Computed values

NO(ads) on clean Ir(111) (coverage 0.98 × 10¹⁴ cm⁻², molecular state) was studied in vdW-DF2, where its shortest interfacial N-Ir bond, adsorbate N to substrate Ir equals 2.13 Å.